Simulation summary

formula & space group & functional & result \\
\hline
K₃PO₄ & Pnma & DFT-HSE06 & calculated least direct gap 5.82 eV \\
LaPS₃ & Pna2₁ & DFT-HSE06 & calculated least direct gap 1.84 eV \\
Mg2RuH6 & Fm-3m & DFT-HSE06 & calculated least direct gap 4.53 eV \\
CaLaMgTaO₆ & P2₁ & DFT-HSE06 & calculated least direct gap 6.05 eV; calculated band gap with spin-orbit coupling 5.96 eV \\